{"compound": "RuIr2O6", "space_group": "P42/mnm", "system": "double counting: following, bands: pbesol, kelvin: 600", "method": "PBEsol+DMFT at 600 K", "magnetic-ion character at the poorer band edge in DMFT, set to 0 if gapless or if a wide band determines the gap [%]": 0.00, "DMFT quasiparticle weight Z": 0.84}